{"formula": "Rh3Pt", "sg": "I4/mmm", "case": "(100) surface, 3.8 Å film", "xc": "HISS", "work function [eV]": 5.49}
{"formula": "FeRh4", "sg": "I4/mmm", "case": "neutral Rh vacancy (next to 12 Rh), 25-atom cell", "xc": "GGA-PBEsol", "remark": "not the ground state; doubtful", "net spin moment of the cell [μB]": 12.3}
{"formula": "KAsF6 (potassium hexafluoroarsenate)", "sg": "C2/m, no. 12", "xc": "GGA-PBEsol", "lowest optical phonon at the zone centre (negative if imaginary) [cm⁻¹]": -38.49}
{"formula": "ferroelectric lithium tantalate", "sg": "R3c, no. 161", "case": "Co(Li) center, 1 out of 8", "xc": "r²SCAN", "lattice constant a [Å]": 5.133, "lattice constant c [Å]": 13.85, "mean distance from the doped site to its 6 nearest neighbours [Å]": 2.156, "change in volume per atom [%]": 0.239}
{"formula": "RuIrCu2Al8", "sg": "C222, no. 21", "case": "neutral V(Cu) center (next to 8 Al and 2 Ru), 36 atoms per supercell, pure elements as reference", "xc": "r²SCAN", "defect formation energy [eV]": 1.17}
{"formula": "Ti2MoPd", "sg": "Fm-3m, no. 225", "case": "(110) surface, 6.6 Å thick", "xc": "HSE12s", "remark": "doubtful: it includes the strain energy of another functional's geometry", "surface energy [J/m²]": 2.49}
{"formula": "Ta2WTiC4", "case": "(100)-oriented film, ~9 Å thick, outermost Ti replaced by Hf", "xc": "HSE", "density of states within about 0.2 eV of the Fermi level [states/eV per atom]": 0.310}
{"formula": "AgF (silver monofluoride)", "sg": "P63/mmc, no. 194", "case": "(10-10) surface, 10.6 Å thick", "xc": "r²SCAN", "density of states within about 0.2 eV of the Fermi level [states/eV per atom]": 0.083}
{"formula": "Ta3NbC2N2", "sg": "P-6m2, no. 187", "xc": "PBEsol+DMFT", "largest lasting moment of a d shell in the paramagnet [μB]": 0.054, "largest instantaneous moment of a d shell [μB]": 1.655, "mass enhancement of the quasiparticles": 1.018}
{"formula": "LaRhGe2", "sg": "Cmcm", "case": "(001) surface, 4.3 Å film", "xc": "r²SCAN", "surface energy [J/m²]": 1.17}
{"formula": "LaAgPb", "sg": "P63mc", "case": "(11-20) surface, 7.3 Å film", "xc": "SOGGA", "density of states within about 0.2 eV of the Fermi level [states/eV per atom]": 0.596}
{"formula": "Hg3Se2Te", "sg": "Cc, no. 9", "xc": "r²SCAN", "energy of formation [eV per atom]": -0.23}